CoGeRh₂ (space group I4/mmm) | GGA-PBEsol | ΔE_f -0.26 eV atom⁻¹
elemental sulfur (S) (space group C2/c), under 2 GPa pressure | rev-vdW-DF2 | directional harmonic mean hole mass ⟨1/m_h*⟩⁻¹ 1.506 m0
ordered Sn₀.₁Ge₀.₃Si₀.₆ (space group Imm2), +2.25% [001]/[010] shear strain | GFN1-xTB (tight binding) (remark: doubtful: the gap is so narrow that the bands may be crossed or inverted) | calculated smallest direct gap 0.134 eV
C7H8S (space group P21), +3.6% biaxial strain in the (010) plane | PET-OMAD-S+D3(BJ) (machine-learned potential) (remark: doubtful: it relaxed to a cell whose proportions differ from the given one's by over 8%) | mean atomic volume 9.9 Å3/atom